Computed values

Formula; Theory; Interfacial energy γ [J/m²]
PtCoO₂/β-Ga₂O₃(010) interface; DFT (r2SCAN); 0.65
ZrH/Si(110) interface; DFT (r2SCAN); -0.21